formula; space group; method; result
Li2Si5O11; C2, no. 5; r²SCAN+rVV10; E_f -2.92 eV per atom
Th3Cs4O8; C2/m, no. 12; r2SCAN; volume per atom 23.4 Å³ per atom